{"compound": "vacuum-separated ZrO2 (001) slab containing 8 cation planes and constructed from the non-centrosymmetric orthorhombic structure (space group Pca2_1)", "system": "P ∥ c, F⁻(ads) on the P+ face and substitutional F_O on the P− face, 1 of each per 27 Å² cell", "method": "r²SCAN+rVV10", "remark": "not checked against measurements; the k-mesh can miss a band edge", "electron affinity (from the bulk band edge, polarization's positive face) [eV]": 2.25, "electron affinity (from the bulk band edge, polarization's negative face) [eV]": 3.17}
{"compound": "isolated slab with 6 metal-atom layers built from bulk P42/nmc Hf0.5Zr0.5O2 in the (110) orientation", "system": "indexing cell: 3.6 × 3.6 × 5.2 Å, cation order: alternating Hf/Zr planes, HF coverage: 1 per 26 Å² cell on each face", "method": "one-shot HSE06 on r²SCAN+rVV10 orbitals and geometries", "remark": "not checked against measurements; it may have no barrier to the lower form; sensitive to the arrangement of H; only metastable; the k-mesh can miss a band edge", "electron affinity (from the bulk band edge, mean of both faces) [eV]": 2.80}
{"compound": "isolated slab with 12 metal-atom layers built from bulk P42/nmc HfO2 in the (001) orientation", "system": "Miller indices referred to a 3.6 × 3.6 × 5.2 Å cell, clean surface", "method": "one-shot HSE06 on r²SCAN+rVV10 orbitals and geometries", "remark": "not checked against measurements; the k-mesh can miss a band edge", "electron affinity (from the bulk band edge, mean of both faces) [eV]": 2.75}